First-principles data

| formula | symmetry | case | method | remark | result |
|---|---|---|---|---|---|
| single gas-phase pair of neutral Mo and Cd atoms | - | lowest electronic state found, interaction energy divided by the bare nuclear Coulomb repulsion | scalar-relativistic r²SCAN | not checked against measurements | screening function (1.4 Å apart) 0.00212; screening function (1.5 Å apart) 0.00156; screening function (1.6 Å apart) 0.00114; screening function (1.8 Å apart) 0.000611; screening function (2 Å apart) 0.000299; screening function (2.2 Å apart) 0.000126 |
| Li₂AuGa | #216 | r2SCAN-optimized geometry | HSE06 + Boltzmann transport with a constant mean free path | the same calculation in r2SCAN missed its lab check | ordinary weak-field Hall coefficient at 295 K (negative if electron-like) 0.555 ×10⁻¹⁰ m³/C |
| the gas-phase protolysis Rh(C2H4)2Cp + HCOOH → Rh(C2H4)2(HCOO) + CpH | - | - | ωB97M-V//ωB97X-D3(BJ) | this method missed its lab check on activation energies; part of the path wasn't followed, so the barrier may be higher | activation enthalpy at 298 K (from separated reactants, singlet path) 110.1 kJ/mol |
| trisilylamine adsorbed on amorphous InGaZnO4 with 6.9 OH per nm² | - | molecularly adsorbed at 0.86 per nm² | rev-vdW-DF2//r²SCAN+rVV10 | not checked against measurements; one small patch, and a learned potential made the glass; the surface is metastable, as it has a lower form; at best metastable, as a reacted form is lower in r2SCAN+rVV10 | adsorption energy (negative if bound) -0.66 eV |
| SiIOC(CH₃)(CHC(CH₃)(O))* → SiOC(CH₃)(CHC(CH₃)(O))* + I* on the Si-terminated IrSi(011) surface (b < a < c) | - | - | optB88-vdW//rev-vdW-DF2 | the same calculation in rev-vdW-DF2 missed its lab check | activation barrier from the adsorbed reactant 0.62 eV |
| HBr/Al₃Ti(110) (Al-terminated) | - | - | rev-vdW-DF2 | this method missed its lab check | adsorption energy (negative if bound) -0.28 eV |
| electron-attachment-induced dissociation of gaseous TiF₄·THF into TiF₃·THF and a free F⁻ ion | - | thf: tetrahydrofuran | ωB97M-V//ωB97X-D3(BJ) | not checked against measurements | thermochemical threshold energy at 0 K 1.91 eV |
| NiSi | #62 | off-center H on the Ni site | r²SCAN | - | relaxation volume (192-site supercell) -1.4 Å³; distance from the defect atom to the nearest Ni atom 1.55 Å; displacement of the H defect atom from the center of its site 1.17 Å; Bader charge of the H defect atom -0.42 e |
| Cu | #225 | Ti_Cu + H_i defect complex, 108 atoms in the defect-free supercell | RPBE on rescaled r²SCAN geometries | not checked against measurements | binding energy (of the most stable configuration found, positive if they attract) 0.137 eV |
| dried amorphous SiO2, with strained, exposed Si and 1.4 free OH per nm² | - | O atom (in CH3O; bonded to C, and to Si of the surface; accepting an H bond from O) of reacted Hf(OMe)4 (split into C3H9HfO3 (on O and Si) and CH3O (on Si)), coverage 0.69 per nm² | r²SCAN ΔSCF on r²SCAN+rVV10 geometries | not checked against measurements; one small patch, and a learned potential made the glass; the surface is metastable, as it has a lower form; other products may be lower | core-level O 1s binding-energy shift (relative to O bonded to C and Hf in gaseous Hf(OMe)4) 1.10 eV; initial-state part of the O 1s shift (relative to O bonded to C and Hf in gaseous Hf(OMe)4) 1.28 eV; final-state (screening) part of the O 1s shift (relative to O bonded to C and Hf in gaseous Hf(OMe)4) -0.18 eV |
| B20 RhSi | #198 | monocrystalline with (111) top facet, current flow along [101̄], zero surface specularity | r²SCAN + a Boltzmann size-effect model | not checked against measurements; its bulk resistivity comes from a calculation that missed its lab check; leaves out conduction by topological surface states | thin-film resistivity at 295 K (5 nm thick) 147 μΩ cm; thin-film resistivity at 295 K (10 nm thick) 107 μΩ cm; thin-film resistivity at 295 K (20 nm thick) 85.7 μΩ cm |
| clean Si(001)-(2×1) apart from the reaction site | - | reaction GeH2* → GeH* + H* (decomposition of an adsorbed fragment; the group's H moves to a surface Si atom that is two bonds from its site) bridging the two atoms of one dimer (Si and Si), surface supercell of 2.36 nm² | r²SCAN+rVV10 | the path was followed in a higher electronic state | length of the new H-Si bond in the product 1.49 Å |
| bare Ru(0001) | - | reaction Ru(C6H6)(chd) → C12H13Ru* + H* (by C-H scission; Ru(C6H6)(chd) = (benzene)(1,3-cyclohexadiene)ruthenium) at a full inhibitor layer of bis(dimethylamino)dimethylsilane (bound by SiMe2(NMe2)2 → SiC6H17N2* + ½ H2; 1.9 per nm²), less one molecule per cell,, 1.57 nm² cell | optB88-vdW//r²SCAN+rVV10 | not checked against measurements; a higher saddle may lie on the way | transition-state energy (relative to the separated reactants) -1.40 eV; activation barrier (from the adsorbed state) 0.28 eV; shift of the transition-state energy by the inhibitor (inhibited less uninhibited surface, each at its best site) 1.05 eV |
| H₂S on the bare GaP(110) surface | - | molecularly adsorbed at 0.80 per nm² | RPBE-D3//r²SCAN+rVV10 | the same calculation in r2SCAN+rVV10 missed its lab check | adsorption energy (negative if bound) -0.81 eV |
| glassy HfO₂ | - | reaction Hf-O + NH3 → Hf-NH2 + H-O of one molecule with one Hf-O bond, representative scissile bond of 2.04 Å, attacked Hf center 6-fold coordinated by O, departing O 3-fold by Hf, angled 103° and 140° from that bond | r²SCAN on r²SCAN+rVV10 geometries | barely checked against measurements; a learned potential made the glass; other bonds change too; probably about 0.2 eV too low, to judge by coupled cluster on molecules; the search is unsure in glasses with a metal; includes the molecule's move from another atom, where it may react more easily; the attacked bond doesn't fully break | activation barrier (from the molecule's lowest state beside the bond) 2.44 eV |
| clean (0001)-oriented α-Al₂O₃ surface | - | surface Al atom (bonded to 3 O, and to N of the adsorbate; 0.4 Å above the adsorbate-free surface's top heavy atom) beside intact adsorbed SiH3(NiPr2), areal coverage of 0.73 per square nanometer | r²SCAN on r²SCAN+rVV10 geometries | at best metastable, as a reacted form is lower | Bader charge of Al (ground state) 2.46 e; Bader charge of Al (with the core hole, counting its charge) 2.91 e |
| tetragonal (P42/nmc) HfO2 with Ce on 6.25% of the cation sites | - | clamped to the polar phase's (111) plane at -2% biaxial strain, in its own lowest orientation, one quasi-random Hf30Ce2O64 cell | r²SCAN+rVV10 | the tetragonal cell is distorted, and is tetragonal only on average | mean Bader charge of Ce 2.42 e; mean Bader charge of Hf 2.73 e; mean Bader charge of O -1.35 e |
| Zr-doped wurtzite AlN with Zr on 6.25% of cation sites and charge-compensating vacancies on 2.08% of cation sites | - | film orientation (0001), -3% biaxial strain, Al₄₄Zr₃N₄₈ simulation cell, one quasi-random structure | PBEsol | not checked against measurements | longitudinal sound speed along c at open circuit 10.15 km/s |
| TiN | #225 | vacancy-mediated iron diffusion, substitutional on the N site, paired with V_N | r²SCAN | - | Bader charge of Fe (at the transition state) -1.00 e; magnetic moment of Fe (at the transition state) 0.0 μB; relaxation volume (at the transition state) 13.8 Å³; shortest Fe-N distance (at the transition state) 1.85 Å; shortest Fe-Ti distance (at the transition state) 2.17 Å |
| (Ca, F)-codoped TiO₂ in the α-PbO₂ structure (1 Ca_Ti + 2 F_O in 8 f.u.) | - | most favorable arrangement found, P1 symmetry, no external stress | r²SCAN+rVV10 | not checked against measurements; the α-PbO2-type cell's phonons weren't tested | mean bond length of Ti 1.923 Å; effective coordination number of Ti 5.1; mean bond length of Ca 2.229 Å; effective coordination number of Ca 5.8 |
| C₂H₂_ads → CHC_ads + H_ads on aluminum-terminated Al₃Ta(110) | - | - | harmonic transition-state theory on RPBE//rev-vdW-DF2 | - | log10 of the forward rate constant in s⁻¹ (200 °C) 1.1; log10 of the forward rate constant in s⁻¹ (300 °C) 3.3; log10 of the forward rate constant in s⁻¹ (400 °C) 4.8; log10 of the backward rate constant in s⁻¹ (300 °C, per site at unit coverages) 7.3; log10 of the reaction probability per collision from the gas (300 °C) -3.9 |
| interstitial O near the interface of Al2O3 on GaN(0001) | - | 3.1 Å into the amorphous Al2O3 from interface 1, the Ga face, (0001), of GaN against Al2O3, bonded to 2 Al + 1 O at charge 0, bonded to 3 Al at charge -2 | HISS | one site in one model; shallow levels aren't counted | stable charge with the Fermi level at the VBM of GaN 0.00 e; stable charge with the Fermi level at the CBM of GaN -2 e |
| wurtzite GaN | - | Cu_Ga, charge -1, spin 1/2, about Cs symmetry, nucleus: N with 3 Ga at 1.90 to 1.91 Å and 1 Cu at 2.05 Å, 2.05 Å from the atom with the most spin | HSE06 | - | isotropic ¹⁴N hyperfine coupling a 2.51 MHz; axial ¹⁴N hyperfine coupling b (A∥ = a + 2b) 1.60 MHz; quadrupole coupling eQVzz/h of ¹⁴N -1.15 MHz; field-gradient asymmetry η 0.36; net spin on the atom (in its Voronoi cell) 0.025 electrons; net s spin on the atom (in its PAW sphere) 0.001 electrons |
| electron-induced ion-pair dissociation of gaseous AlCl(NH₃) into NH₃⁺ and AlCl⁻ | - | - | CCSD(T)//ωB97X-D3(BJ) | not checked against measurements | thermochemical threshold energy at 0 K 10.43 eV |